[TASK] As vacancy near the As-terminated In₀.₅Ga₀.₅As(001)/Al₂O₃ interface, 3.8 Å into the In0.5Ga0.5As from interface 1, the upper As-terminated (001) face of In0.5Ga0.5As against Al2O3, at a site bonded to 2 Ga + 2 In (remark: one site in one model; a metastable level in HSE06; includes a wider rearrangement of the stack; the same calculation in HSE06 missed its lab check): transition level above valence band of In0.5Ga0.5As (+1/0) = 0.41 eV